According to TASK, interstitial H near the interface of orthorhombic Hf0.5Zr0.5O2(100) on amorphous Al2O3 (5.4 Å into the amorphous Al2O3 from interface 2, bonded to 1 O at charge +1, bonded to 2 Al at charge -1) (remark: one site in one model; a metastable level in HSE06; its depth differs with its charge; the same calculation in HSE06 missed its lab check) has a transition level above valence band of orthorhombic Hf0.5Zr0.5O2 (0/-1) of 1.71 eV.
At the DFT-HSE06 level, a complex of one oxygen vacancy and 2 hydrogen atoms near the interface of orthorhombic-phase Hf<sub>0.5</sub>Zr<sub>0.5</sub>O<sub>2</sub>(100) on amorphous SiO<sub>2</sub> (3.0 Å into the orthorhombic Hf0.5Zr0.5O2 from interface 1) (remark: one site in one model; a metastable level; the passivant doesn't stay bonded at the defect; its depth differs with its charge; this method missed its lab check) shows a transition level above valence band of orthorhombic Hf0.5Zr0.5O2 (+3/+2) of 2.23 eV.